Computed values

At the r2SCAN level, TiNb2Ir9 (P4/mmm) shows a reflectivity (450 nm) of 64 %, a reflectivity (550 nm) of 62 %, a reflectivity (633 nm) of 61 % and a reflectivity (650 nm) of 60 %.
At the r2SCAN level, Mg (P6_3/mmc) shows a reflectivity (450 nm) of 93 %, a reflectivity (550 nm) of 93 %, a reflectivity (633 nm) of 91 % and a reflectivity (650 nm) of 91 %.
At the r2SCAN level, La3PdZn (C2/m) shows a reflectivity (450 nm) of 58 %, a reflectivity (550 nm) of 64 %, a reflectivity (633 nm) of 63 % and a reflectivity (650 nm) of 64 %.
According to r2SCAN, NiAsTe (Pmn2_1) has a reflectivity (450 nm) of 56 %, a reflectivity (550 nm) of 55 %, a reflectivity (633 nm) of 56 % and a reflectivity (650 nm) of 56 %.
At the r2SCAN+rVV10 level, NiPSe4 (C2/m) shows a reflectivity (450 nm) of 40 %, a reflectivity (550 nm) of 39 %, a reflectivity (633 nm) of 40 % and a reflectivity (650 nm) of 41 %.
At the r2SCAN level, Mg3Rh3In (R-3m) shows a reflectivity (450 nm) of 56 %, a reflectivity (550 nm) of 59 %, a reflectivity (633 nm) of 59 % and a reflectivity (650 nm) of 59 %.
According to r2SCAN, Zr6AgBi2 (P-62m) has a reflectivity (450 nm) of 46 %, a reflectivity (550 nm) of 52 %, a reflectivity (633 nm) of 54 % and a reflectivity (650 nm) of 53 %.
At the r2SCAN level, Sc2MgPd2Zn2 (C2/m) shows a reflectivity (450 nm) of 46 %, a reflectivity (550 nm) of 55 %, a reflectivity (633 nm) of 60 % and a reflectivity (650 nm) of 61 %.
At the r2SCAN level, V2CoPd (P4/mmm) shows a reflectivity (450 nm) of 59 %, a reflectivity (550 nm) of 60 %, a reflectivity (633 nm) of 61 % and a reflectivity (650 nm) of 61 %.
At the r2SCAN level, Ca3RhIn (Fmmm) shows a reflectivity (450 nm) of 49 %, a reflectivity (550 nm) of 58 %, a reflectivity (633 nm) of 62 % and a reflectivity (650 nm) of 62 %.
At the r2SCAN level, Y4InAlO (Cmcm) shows a reflectivity (450 nm) of 45 %, a reflectivity (550 nm) of 44 %, a reflectivity (633 nm) of 53 % and a reflectivity (650 nm) of 53 %.
At the r2SCAN level, ordered LaNi2Ge0.5Si1.5 (P-4m2) shows a reflectivity (450 nm) of 39 %, a reflectivity (550 nm) of 45 %, a reflectivity (633 nm) of 45 % and a reflectivity (650 nm) of 46 %.
At the r2SCAN level, CaCo4Sn6 (I-42m) shows a reflectivity (450 nm) of 50 %, a reflectivity (550 nm) of 51 %, a reflectivity (633 nm) of 51 % and a reflectivity (650 nm) of 51 %.
At the r2SCAN level, B2 CoGa (Pm-3m) shows a reflectivity (450 nm) of 42 %, a reflectivity (550 nm) of 47 %, a reflectivity (633 nm) of 49 % and a reflectivity (650 nm) of 49 %.
At the r2SCAN level, LaY2Ga (P4/mmm) shows a reflectivity (450 nm) of 60 %, a reflectivity (550 nm) of 53 %, a reflectivity (633 nm) of 56 % and a reflectivity (650 nm) of 57 %.
According to r2SCAN+rVV10, ordered La2AsSe0.75S0.25 (R-3m) has a reflectivity (450 nm) of 28 %, a reflectivity (550 nm) of 26 %, a reflectivity (633 nm) of 17 % and a reflectivity (650 nm) of 15 %.
According to r2SCAN, Ca2PdAu3Al4 (P-4m2) has a reflectivity (450 nm) of 64 %, a reflectivity (550 nm) of 61 %, a reflectivity (633 nm) of 69 % and a reflectivity (650 nm) of 70 %.
At the r2SCAN level, CuAgAu2 (Pmm2) shows a reflectivity (450 nm) of 56 %, a reflectivity (550 nm) of 64 %, a reflectivity (633 nm) of 74 % and a reflectivity (650 nm) of 77 %.
At the r2SCAN level, Ni2SnGe (Pbcm) shows a reflectivity (450 nm) of 49 %, a reflectivity (550 nm) of 55 %, a reflectivity (633 nm) of 56 % and a reflectivity (650 nm) of 56 %.
At the r2SCAN level, Sr2RhAuC (P4/mmm) shows a reflectivity (450 nm) of 38 %, a reflectivity (550 nm) of 51 %, a reflectivity (633 nm) of 51 % and a reflectivity (650 nm) of 51 %.
At the r2SCAN level, Ca2AgZn (P2_1/m) shows a reflectivity (450 nm) of 65 %, a reflectivity (550 nm) of 72 %, a reflectivity (633 nm) of 70 % and a reflectivity (650 nm) of 71 %.
At the r2SCAN+rVV10 level, BaZnSb2 (Pnma) shows a reflectivity (450 nm) of 46 %, a reflectivity (550 nm) of 38 %, a reflectivity (633 nm) of 42 % and a reflectivity (650 nm) of 43 %.
At the r2SCAN level, CaTaNbIr2 (I-4m2) shows a reflectivity (450 nm) of 43 %, a reflectivity (550 nm) of 41 %, a reflectivity (633 nm) of 42 % and a reflectivity (650 nm) of 42 %.
At the r2SCAN level, HfZrSbAs (P-3m1) shows a reflectivity (450 nm) of 46 %, a reflectivity (550 nm) of 46 %, a reflectivity (633 nm) of 46 % and a reflectivity (650 nm) of 46 %.
At the r2SCAN level, Pd5Cu2Au (I4/mmm) shows a reflectivity (450 nm) of 61 %, a reflectivity (550 nm) of 65 %, a reflectivity (633 nm) of 68 % and a reflectivity (650 nm) of 68 %.
According to r2SCAN, YIn2F4 (I4/mmm) has a reflectivity (450 nm) of 60 %, a reflectivity (550 nm) of 60 %, a reflectivity (633 nm) of 61 % and a reflectivity (650 nm) of 61 %.
According to r2SCAN+rVV10, Ta2RhTe6 (C2/m) has a reflectivity (450 nm) of 36 %, a reflectivity (550 nm) of 38 %, a reflectivity (633 nm) of 40 % and a reflectivity (650 nm) of 40 %.
According to r2SCAN, Hf2ZrInC (P4/mmm) has a reflectivity (450 nm) of 58 %, a reflectivity (550 nm) of 47 %, a reflectivity (633 nm) of 42 % and a reflectivity (650 nm) of 42 %.
At the r2SCAN level, Os2Al3 (I4/mmm) shows a reflectivity (450 nm) of 38 %, a reflectivity (550 nm) of 38 %, a reflectivity (633 nm) of 33 % and a reflectivity (650 nm) of 32 %.
At the r2SCAN level, ordered Y3SiSe0.5S1.5 (C2/m) shows a reflectivity (450 nm) of 31 %, a reflectivity (550 nm) of 31 %, a reflectivity (633 nm) of 34 % and a reflectivity (650 nm) of 35 %.
According to r2SCAN, Fe15Si (Pm-3m) has a reflectivity (450 nm) of 49 %, a reflectivity (550 nm) of 52 %, a reflectivity (633 nm) of 55 % and a reflectivity (650 nm) of 55 %.
At the r2SCAN level, Ti2Ta3Ru (P6_3/mmc) shows a reflectivity (450 nm) of 52 %, a reflectivity (550 nm) of 54 %, a reflectivity (633 nm) of 65 % and a reflectivity (650 nm) of 66 %.